{"compound": "KMg₆AlGe₃O₁₃(OH)F", "space_group": "P1", "method": "r²SCAN", "formation enthalpy [eV per atom]": -2.56}